Computed values

Calculations on YScGaN3 in Cm (-3% biaxial strain in the (001) plane, other dimensions held) with DFT-PBEsol yield a theoretical minimum direct band gap of 0.683 eV.